DFT results

| Formula | Symmetry | System | Functional | Remark | ¹¹B isotropic HFCC [MHz] | A_dip(¹¹B) (A∥ = A_iso + 2A_dip) [MHz] | e²qQ/h for ¹¹B [MHz] | Integrated spin magnetization in the atom's Voronoi volume [electrons] |
|---|---|---|---|---|---|---|---|---|
| boron nitride | F-43m, cubic | O–vacancy complex (ON–VN), charge +1, spin 1/2, about Cs symmetry, nucleus: B with 4 N at 1.54 to 1.57 Å, 2.3 Å from the atom with the most spin, mean of 2 alike | PBEsol on HSE06 geometries | this charge is never the stable one | 16.1 | 0.95 | 0.21 | 0.012 |